Calculated properties

crystal, symmetry, functional, volume [Å³/atom]
Zr2W3Si4, "Pnma, no. 62", DFT (r2SCAN), 15.6
MnTaOF5·4H2O, "P2_1, no. 4", r2SCAN+U+rVV10, 9.9
Sc4Rh2In5, "P2/m, no. 10", DFT (r2SCAN), 21.1
AgAuSe, "C2/m, no. 12", DFT (r2SCAN), 23.0
La2Al17, "R-3m, no. 166", r2SCAN+rVV10, 18.3
AsTe2, "C2/m, no. 12", r2SCAN+D4, 29.7
CaPdSi, "P2_1/c, no. 14", DFT (r2SCAN), 19.6
ScMoB4, "Immm, no. 71", DFT-PBEsol, 8.9